Computed values

| Formula | Symmetry | Functional | Result |
|---|---|---|---|
| Y8RuCu2 | C2/m | r2SCAN meta-GGA | orbital-resolved DOS at E_F for Y 4d (eV⁻¹ per Y atom) 0.66; orbital-resolved DOS at E_F for Ru 4d (eV⁻¹ per Ru atom) 0.19; orbital-resolved DOS at E_F for Cu 3d (eV⁻¹ per Cu atom) 0.072 |
| LiLu2Ir | Fm-3m | r2SCAN meta-GGA | orbital-resolved DOS at E_F for Lu 5d (eV⁻¹ per Lu atom) 0.58; orbital-resolved DOS at E_F for Lu 4f (eV⁻¹ per Lu atom) 0.003; orbital-resolved DOS at E_F for Ir 5d (eV⁻¹ per Ir atom) 0.13 |
| orthorhombic YFeAl₄ intermetallic | No. 51 | r2SCAN meta-GGA | orbital-resolved DOS at E_F for Y 4d (eV⁻¹ per Y atom) 0.32; orbital-resolved DOS at E_F for Fe 3d (eV⁻¹ per Fe atom) 1.02; orbital-resolved DOS at E_F for Al 3p (eV⁻¹ per Al atom) 0.18 |
| tetragonal Ba₂MgAg₄Sn₃ intermetallic | No. 115 | r2SCAN meta-GGA | orbital-resolved DOS at E_F for Ba 5d (eV⁻¹ per Ba atom) 0.53; orbital-resolved DOS at E_F for Ag 4d (eV⁻¹ per Ag atom) 0.064; orbital-resolved DOS at E_F for Sn 5s (eV⁻¹ per Sn atom) 0.035; orbital-resolved DOS at E_F for Sn 5p (eV⁻¹ per Sn atom) 0.61 |
| rhombohedral LuMg₃Rh₄ intermetallic | No. 166 | r2SCAN meta-GGA | orbital-resolved DOS at E_F for Lu 5d (eV⁻¹ per Lu atom) 0.25; orbital-resolved DOS at E_F for Lu 4f (eV⁻¹ per Lu atom) 0.005; orbital-resolved DOS at E_F for Rh 4d (eV⁻¹ per Rh atom) 0.56 |
| tetragonal ZrTaSn intermetallic | No. 139 | r2SCAN meta-GGA | orbital-resolved DOS at E_F for Zr 4d (eV⁻¹ per Zr atom) 0.62; orbital-resolved DOS at E_F for Ta 5d (eV⁻¹ per Ta atom) 0.55; orbital-resolved DOS at E_F for Sn 5s (eV⁻¹ per Sn atom) 0.003; orbital-resolved DOS at E_F for Sn 5p (eV⁻¹ per Sn atom) 0.11 |
| NiCrCl6 | P-31m | r²SCAN+U+rVV10 | orbital-resolved DOS at E_F for Ni 3d (eV⁻¹ per Ni atom) 0.51; orbital-resolved DOS at E_F for Cr 3d (eV⁻¹ per Cr atom) 0.44; orbital-resolved DOS at E_F for Cl 3p (eV⁻¹ per Cl atom) 0.56 |
| SrRhZnIn | R3m | r2SCAN meta-GGA | orbital-resolved DOS at E_F for Sr 4d (eV⁻¹ per Sr atom) 0.59; orbital-resolved DOS at E_F for Rh 4d (eV⁻¹ per Rh atom) 0.66; orbital-resolved DOS at E_F for Zn 3d (eV⁻¹ per Zn atom) 0.015; orbital-resolved DOS at E_F for In 5s (eV⁻¹ per In atom) 0.046; orbital-resolved DOS at E_F for In 5p (eV⁻¹ per In atom) 1.27 |